Computed values

| formula | space group | case | method | remark | result |
|---|---|---|---|---|---|
| gas-phase reaction Se(OH)2 → Se(OH) + OH | - | - | CCSD(T)//PBE0-D3(BJ) | not checked against measurements | bond dissociation energy at 298 K (as an enthalpy) 283.9 kJ mol⁻¹ |
| inward diffusion of N at the Rh(110) surface | - | 1.6 N atoms/nm², from its most stable site up to 2.15 Å deep to that 2.15 to 4.3 Å deep | rev-vdW-DF2 + harmonic transition-state theory | run without spin, though it may be magnetic | base-10 logarithm of the rate constant in s⁻¹ at 200 °C -11.2; base-10 logarithm of the rate constant in s⁻¹ at 300 °C -7.0; base-10 logarithm of the rate constant in s⁻¹ at 400 °C -4.0 |
| β-Si3N4(0001) with 6.0 OH and 6.0 NH per nm² | - | reaction O-H* + Ru(PhEt)(Et-chd) → O-Ru(Et-chd)(PhEt·H)* (Ru(PhEt)(Et-chd) = (1-ethyl-1,4-cyclohexadiene)(ethylbenzene)ruthenium), 1.50 nm² cell, gas at 10 Pa | transition-state theory on optB88-vdW//r²SCAN+rVV10 | r2SCAN+rVV10 missed its lab check on sticking probabilities; a lower path may exist; the slab has a lower form; with estimated vibrations | log10(k/s⁻¹) from the adsorbed state at 250 °C 1.1 |
| GaN in the NaCl (B1) structure containing 4.17% calcium and 4.17% zirconium on the metal sites | - | relaxed lattice parameters and positions (zero stress), one Ga$_{44}$Ca$_2$Zr$_2$N$_{48}$ SQS, no configurational averaging | r²SCAN+rVV10 | - | effective coordination of N atoms 5.8; mean bond length at N sites 2.121 Å |
| gas-phase dissociative electron attachment e⁻ + SiMe3Et → SiMe2Et + CH3⁻ | - | - | r²SCAN-D4//ωB97X-D3(BJ) | not checked against measurements | thermochemical threshold E$_{th}$(0 K) 3.75 eV |
| isolated neutral He–Cs atom pair | - | lowest state found, impact parameter b = 0, vs. E$_{cm}$ | scalar-relativistic LDA | not checked against measurements | r$_{min}$ at 1000 eV 0.2937 Å; r$_{min}$ at 3000 eV 0.1699 Å |
| the gas-phase dissociative ionization e⁻ + SiH2F2 → SiHF2⁺ + H + 2 e⁻ | - | - | B2GP-PLYP-D3(BJ)//ωB97X-D3(BJ) | not checked against measurements | thermochemical threshold E$_{th}$(0 K) 12.36 eV |
| gas-phase fragmentation of WF$_4$Cl⁺ to F⁺ and neutral WF$_3$Cl | - | - | ωB97M-V//ωB97X-D3(BJ) | not checked against measurements; a ground state's spin is unsure | fragmentation energy at 0 K 13.21 eV |
| clean Si(001)-2×1 | - | reaction BH3(g) → BH2* + H* (dissociative adsorption; BH2 goes to the Ge atom and H to the Si atom) at the two atoms of one dimer (bare Si and bare Ge), 2.36 nm² cell | r²SCAN+rVV10 | this method missed its lab check on barriers | E$_a$ (relative to the adsorbed state) 0.11 eV; E$_{TS}$ relative to separated reactants -1.74 eV |
| NiSi$_2$ | Fm$\bar{3}$m | nickel interstitial (Ni$_{\mathrm{i}}$) | RPBE | the same calculation in r2SCAN missed its lab check on diffusion in compounds | migration barrier E$_m$ 1.38 eV |
| amorphous In-Ga-Zn oxide (In:Ga:Zn = 1:1:2) | - | O atom (neighbours Zn at 1.88 Å (which has 3 O), Zn at 1.90 Å (4 O), In at 2.07 Å (5 O); H at 2.27 Å; 2.27 Å from the defect) at an O vacancy holding two H (charge +1; as two H on metals; the missing O was bonded to 1 In and 3 Zn; nearest metals Zn at 1.8 Å, Zn at 2.1 Å, In at 2.1 Å, Zn at 2.6 Å and Zn at 3.5 Å) | r2SCAN | a learned potential made the glass; this form is never the stable one in HSE06 | A$_{iso}$(¹⁷O) -16.0 MHz; smallest-magnitude ¹⁷O A-tensor principal component -0.1 MHz; ¹⁷O hyperfine tensor eigenvalue of second-largest magnitude -0.3 MHz; principal value of A(¹⁷O) with the largest magnitude -47.7 MHz |
| (CH$_3$)$_3$CNH* → (CH$_3$)$_3$CN* + H* on the Si-terminated tetragonal MoSi$_2$(112) surface | - | - | RPBE//rev-vdW-DF2 | - | E$_{TS}$ − E$_{IS}$, with the adsorbed reactant as initial state 1.88 eV |
| CH$_3$CH(CH$_3$)OH coadsorbed with EtCp on Ru(0001) (EtCp preadsorbed at 1.9 nm⁻²) | - | supercell area of 1.59 nm² | optB88-vdW//rev-vdW-DF2 | the same calculation in rev-vdW-DF2 missed its lab check on clean surfaces | ΔE$_{ads}$ (negative for stable adsorption) -0.93 eV |
| single Mo adatom on Mo(110) at −3% biaxial strain | - | - | PBEsol | the same calculation in r2SCAN+rVV10 missed its lab check on metal adatoms | adsorption energy relative to the free atom (negative = bound) -5.824 eV |
| AlRh | Pm$\bar{3}$m | random distribution of interstitial nitrogen, N$_{defects}$/N$_{sites}$ = 2.8/100, static ions, directional average | LDA + Kubo-Greenwood on PBEsol geometries | not checked against measurements | electrical resistivity in the T → 0 limit 81.8 micro-ohm cm; residual electrical resistivity normalized by defect concentration 29 μΩ cm per % of sites |
| 3R-MoS2 | R3m | F on S's site, on the 3a site with 3 Mo neighbours at a mean 2.40 Å | HSE06 | a charge may not be stable; this method missed its lab check | (0/-) acceptor level above the valence band 1.25 eV; (0/-) acceptor level below the conduction band 0.09 eV |